hydrogenated amorphous silicon carbon nitride (SiCN:H) with 39 at.% H (model composition Si36N22C28H54), reaction Si-H + H2O → Si-OH + H2 of one molecule with one Si-H bond, at a 1.49 Å scissile bond chosen as representative, where the attacked silicon has 1 H, 1 N and 2 C ligands and the leaving hydrogen binds 1 Si
functional: r²SCAN+rVV10
remark: barely checked against measurements; the glass is a bond-switching model; probably about 0.2 eV too low, to judge by coupled cluster on molecules
transition-state energy (relative to the free gas and the empty glass): 1.46 eV
activation barrier (from the molecule's lowest state beside the bond): 2.12 eV

methylated amorphous SiO2 with 2.8 Si-CH3/nm² and 1.4 OH/nm² (model of SiOCH), reaction O-H* + Ru(EtCp)2 → O-Ru(EtCp)* + EtCpH (Ru(EtCp)2 = bis(ethylcyclopentadienyl)ruthenium) at a full inhibitor layer of 1,3-dimethylimidazol-2-ylidene (bound by IMe + H* → C5H9N2*; 0.7 per nm²), surface cell area 1.45 nm²
functional: optB88-vdW//r²SCAN+rVV10
remark: not checked against measurements; one patch of a glass that a learned potential made; the slab may have a lower form
transition-state energy (relative to the separated reactants): 1.06 eV
activation barrier (from the adsorbed state): 2.21 eV
shift of the transition-state energy by the inhibitor (inhibited less uninhibited surface, each at its best site): 0.25 eV
reaction energy (from the separated reactants to the adsorbed products): 0.12 eV
reaction energy (from the separated reactants to the separated products): 1.74 eV

Si32C16O48H32 model of organosilicate glass (SiCOH) in which one bridge in four is CH2, reaction Si-O + H2O → Si-OH + H-O of one molecule with one Si-O bond, for cleavage of one 1.63 Å bond selected for a low transition-state energy, where the attacked Si has 4 O neighbors and the departing O has 2 Si neighbors, with an Si–O–Si angle of 134°
functional: r²SCAN+rVV10
remark: barely checked against measurements; the glass is a bond-switching model; probably about 0.2 eV too low, to judge by coupled cluster on molecules
transition-state energy (relative to the free gas and the empty glass): 0.84 eV
activation barrier (from the molecule's lowest state beside the bond): 1.35 eV

a-Si3N4 slab terminated by NH2 (4.3 nm⁻²) and NH (4.3 nm⁻²), reaction [C5H7O2]* + Ti(NMe2)4 → NMe2* + [C5H7O2]Ti(NMe2)3 (Ti(NMe2)4 = tetrakis(dimethylamido)titanium) at a full inhibitor layer of acetylacetone (enol) (bound by Hacac + NH2* → C5H7O2* + NH3; 3.4 per nm²), less one molecule per cell,, surface cell area 1.16 nm²
functional: rev-vdW-DF2//r²SCAN+rVV10
remark: not checked against measurements; from a constrained structure, not a true saddle; its edge-sharing tetrahedra may be unusually reactive; one patch of a glass that a learned potential made; the slab has a lower form
transition-state energy (relative to the separated reactants): 3.41 eV
activation barrier (from the adsorbed state): 3.90 eV

clean (0001) facet of Ru, reaction HfCp(NMe2)3 → Hf(C5H5)(NMe2)2* + NMe2* (HfCp(NMe2)3 = (cyclopentadienyl)tris(dimethylamido)hafnium) at a full inhibitor layer of 1,3-dimethylimidazol-2-ylidene (bound by IMe → C5H7N2* + ½ H2; 3.8 per nm²), less one molecule per cell,, surface cell area 1.57 nm²
functional: optB88-vdW//r²SCAN+rVV10
remark: not checked against measurements
transition-state energy (relative to the separated reactants): 1.77 eV
activation barrier (from the adsorbed state): 3.08 eV
shift of the transition-state energy by the inhibitor (inhibited less uninhibited surface, each at its best site): 3.48 eV

amorphous Ta2O5 surface bearing 4.7 OH groups per nm², reaction O-[C4H12NSi]* + MoO2Cl2 → O-MoO2Cl* + [C4H12NSi]Cl at a full inhibitor layer of bis(dimethylamino)dimethylsilane (bound by SiMe2(NMe2)2 + H* → SiC4H12N* + C2H7N; 3.1 per nm²), less one molecule per cell,, surface cell area 1.27 nm²
functional: r²SCAN+rVV10
remark: not checked against measurements; one patch of a glass that a learned potential made; the slab has a lower form
transition-state energy (relative to the separated reactants): 0.88 eV
activation barrier (from the adsorbed state): 1.35 eV
reaction energy (from the separated reactants to the adsorbed products): -0.19 eV
reaction energy (from the separated reactants to the separated products): -0.17 eV

clean (111) facet of Cu, reaction [C4H9S]* + AlCl3 → Cl* + [C4H9S]AlCl2 at a full inhibitor layer of butanethiol (bound by BuSH → C4H9S* + ½ H2; 6.1 per nm²), surface cell area 1.48 nm²
functional: rev-vdW-DF2//r²SCAN+rVV10
remark: not checked against measurements
transition-state energy (relative to the separated reactants): 1.81 eV
activation barrier (from the adsorbed state): 2.19 eV
reaction energy (from the separated reactants to the adsorbed products): 1.71 eV
reaction energy (from the separated reactants to the separated products): 0.99 eV

GeS2 (amorphous), reaction Ge-S + HF → Ge-F + H-S of one molecule with one Ge-S bond, 3-bond average, typical sites
functional: rev-vdW-DF2 on r²SCAN+rVV10 geometries
remark: barely checked against measurements; a learned potential made the glass; probably about 0.2 eV too low, to judge by coupled cluster on molecules
transition-state energy (relative to the free gas and the empty glass): 0.89 eV
activation barrier (from the molecule's lowest state beside the bond): 0.94 eV

amorphous Al2O3 surface bearing 7.2 OH groups per nm², reaction O-[C3H9Si]* + GaCl3 → O-GaCl2* + [C3H9Si]Cl at a full inhibitor layer of (dimethylamino)trimethylsilane (bound by SiMe3(NMe2) + H* → SiC3H9* + C2H7N; 2.7 per nm²), surface cell area 1.11 nm²
functional: HSE06-D3(BJ)//r²SCAN+rVV10
remark: not checked against measurements; one patch of a glass that a learned potential made; the slab has a lower form
transition-state energy (relative to the separated reactants): 0.23 eV
activation barrier (from the adsorbed state): 1.61 eV
reaction energy (from the separated reactants to the adsorbed products): -0.12 eV
reaction energy (from the separated reactants to the separated products): 0.12 eV

clean (110) facet of W, reaction Mo(cht)(CO)3 → Mo(cht)(CO)2* + CO* (Mo(cht)(CO)3 = tricarbonyl(cycloheptatriene)molybdenum) at a full inhibitor layer of acetic acid (bound by AcOH → C2H3O2* + ½ H2; 7.4 per nm²), less one molecule per cell,, surface cell area 1.48 nm²
functional: optB88-vdW//r²SCAN+rVV10
remark: not checked against measurements; a lower path may exist; an unconfirmed saddle
transition-state energy (relative to the separated reactants): 1.37 eV
activation barrier (from the adsorbed state): 2.02 eV
shift of the transition-state energy by the inhibitor (inhibited less uninhibited surface, each at its best site): 6.19 eV

bare TiN(100), reaction Ru(tmm)(CO)3 → Ru(tmm)(CO)2* + CO* (Ru(tmm)(CO)3 = tricarbonyl(trimethylenemethane)ruthenium) at a full inhibitor layer of aniline (bound by aniline → C6H6N* + ½ H2; 4.5 per nm²), less one molecule per cell,, 1.78 nm² cell
functional: rev-vdW-DF2//r²SCAN+rVV10
remark: not checked against measurements; from a constrained structure, not a true saddle
transition-state energy (relative to the separated reactants): 0.63 eV
activation barrier (from the adsorbed state): 0.78 eV
shift of the transition-state energy by the inhibitor (inhibited less uninhibited surface, each at its best site): 0.93 eV

amorphous HfO2 surface bearing 6.7 OH groups per nm², reaction Hf(NMe2)4 → HfC8H24N4(H)* (in which the surface's O-H bond parts, with what it took from the surface in brackets; Hf(NMe2)4 = tetrakis(dimethylamido)hafnium) at a full inhibitor layer of (diethylamino)trimethylsilane (bound by SiMe3(NEt2) + H* → SiC3H9* + C4H11N; 2.5 per nm²), surface cell area 1.19 nm²
functional: rev-vdW-DF2//r²SCAN+rVV10
remark: not checked against measurements; one patch of a glass that a learned potential made
transition-state energy (relative to the separated reactants): -0.32 eV
activation barrier (from the adsorbed state): 0.40 eV
shift of the transition-state energy by the inhibitor (inhibited less uninhibited surface, each at its best site): 1.55 eV

non-crystalline silicon oxycarbide containing 9 atom % C but no H (simulation cell Si42C10O64), reaction Si-O + HCl → Si-Cl + H-O of one molecule with one Si-O bond, 3-bond average, typical sites
functional: rev-vdW-DF2 on r²SCAN+rVV10 geometries
remark: barely checked against measurements; the glass is a bond-switching model; probably about 0.2 eV too low, to judge by coupled cluster on molecules; at some sites the attacked bond doesn't fully break
transition-state energy (relative to the free gas and the empty glass): 1.72 eV
activation barrier (from the molecule's lowest state beside the bond): 1.68 eV

Si4O5N2 (amorphous), reaction Si-O + HF → Si-F + H-O of one molecule with one Si-O bond, a single typical 1.62 Å bond between the attacked Si (bound to 4 O) and the leaving O (bound to 2 Si, bond angle 131°)
functional: r²SCAN on r²SCAN+rVV10 geometries
remark: barely checked against measurements; a learned potential made the glass; probably about 0.2 eV too low, to judge by coupled cluster on molecules
transition-state energy (relative to the free gas and the empty glass): 1.15 eV
activation barrier (from the molecule's lowest state beside the bond): 1.50 eV

clean (110) facet of Mo, reaction Mo(NtBu)2(NMe2)2 → Mo(NtBu)(NMe2)2* + NtBu* (Mo(NtBu)2(NMe2)2 = bis(tert-butylimido)bis(dimethylamido)molybdenum) at a full inhibitor layer of (dimethylamino)trimethylsilane (bound by SiMe3(NMe2) → SiC5H14N* + ½ H2; 2.0 per nm²), surface cell area 1.54 nm²
functional: rev-vdW-DF2//r²SCAN+rVV10
remark: not checked against measurements; from a constrained structure, not a true saddle; its electronic state is in doubt; the inhibitors move aside, over an unknown barrier
transition-state energy (relative to the separated reactants): 3.64 eV
activation barrier (from the adsorbed state): 4.72 eV
shift of the transition-state energy by the inhibitor (inhibited less uninhibited surface, each at its best site): 7.84 eV

hydroxylated monoclinic ZrO2(-111) with 4.5 bridging OH nm⁻², reaction O-H* + Ru(tmm)(CO)3 → O-Ru(CO)3(tmm·H)* (Ru(tmm)(CO)3 = tricarbonyl(trimethylenemethane)ruthenium) at a full inhibitor layer of butanal (bound by butanal + H* → C4H9O*; 3.0 per nm²), less one molecule per cell,, surface cell area 1.33 nm²
functional: r²SCAN+rVV10
remark: not checked against measurements; from a constrained structure, not a true saddle; the true top may be higher
transition-state energy (relative to the separated reactants): 0.16 eV
activation barrier (from the adsorbed state): 1.14 eV
shift of the transition-state energy by the inhibitor (inhibited less uninhibited surface, each at its best site): -0.06 eV

clean C54-TiSi2(001), reaction Ru(acac)2(CO)2 → Ru(acac)2(CO)* + CO* (with further changes of bonds; Ru(acac)2(CO)2 = bis(acetylacetonato)dicarbonylruthenium), surface cell area 1.57 nm²
functional: rev-vdW-DF2//r²SCAN+rVV10
remark: r2SCAN+rVV10 missed its lab check on barriers; a lower path may exist; the slab has a lower form
transition-state energy (relative to the separated reactants): -1.92 eV

amorphous organosilicate dielectric (SiCOH) averaging 0.67 methyl groups per silicon atom (simulated as Si27C18O45H54), reaction Si-CH3 + HBr → Si-Br + CH4 of one molecule with one Si-CH3 bond, one site picked for a low-lying TS, d(Si–C) = 1.85 Å, attacked Si bound to 3 O + 1 C, leaving C to 3 H + 1 Si, ∠Si–C–X = 110°, 111°, 112°
functional: rev-vdW-DF2 on r²SCAN+rVV10 geometries
remark: barely checked against measurements; the glass is a bond-switching model; probably about 0.2 eV too low, to judge by coupled cluster on molecules
transition-state energy (relative to the free gas and the empty glass): 1.20 eV
activation barrier (from the molecule's lowest state beside the bond): 1.51 eV

HfSiO4 (amorphous), reaction Hf-O + NH3 → Hf-NH2 + H-O of one molecule with one Hf-O bond, 3-bond average, typical sites
functional: rev-vdW-DF2 on r²SCAN+rVV10 geometries
remark: barely checked against measurements; a learned potential made the glass; probably about 0.2 eV too low, to judge by coupled cluster on molecules; the search is unsure in glasses with a metal; at some sites the attacked bond doesn't fully break
transition-state energy (relative to the free gas and the empty glass): 1.45 eV

amorphous phosphosilicate with a 1:8 phosphorus-to-silicon atom ratio (represented by Si32P4O74), reaction Si-O + NH3 → Si-NH2 + H-O of one molecule with one Si-O bond, 3-bond average, typical sites
functional: rev-vdW-DF2 on r²SCAN+rVV10 geometries
remark: barely checked against measurements; the glass is a bond-switching model; probably about 0.2 eV too low, to judge by coupled cluster on molecules; at some sites the attacked bond doesn't fully break; at some sites a higher saddle may lie on the way
transition-state energy (relative to the free gas and the empty glass): 1.82 eV
activation barrier (from the molecule's lowest state beside the bond): 1.99 eV

borosilicate glass with four B to 15 Si (modelled as Si30B8O72), reaction Si-O + H2O → Si-OH + H-O of one molecule with one Si-O bond, mean over 3 typical bonds
functional: PBE0-D3(BJ) on r²SCAN+rVV10 geometries
remark: barely checked against measurements; the glass is a bond-switching model; probably about 0.2 eV too low, to judge by coupled cluster on molecules; at some sites a higher saddle may lie on the way
transition-state energy (relative to the free gas and the empty glass): 1.36 eV
activation barrier (from the molecule's lowest state beside the bond): 1.66 eV

7 at.% F-doped silica glass (SiOF) modeled as Si36F8O68, reaction Si-F + H2 → Si-H + HF of one molecule with one Si-F bond, one site selected for low final-state energy, d(Si–F) = 1.58 Å, attacked Si with 1 F and 3 O neighbors, leaving F with 1 Si
functional: r²SCAN on r²SCAN+rVV10 geometries
remark: barely checked against measurements; the glass is a bond-switching model; probably about 0.2 eV too low, to judge by coupled cluster on molecules
transition-state energy (relative to the free gas and the empty glass): 2.90 eV
activation barrier (from the molecule's lowest state beside the bond): 2.74 eV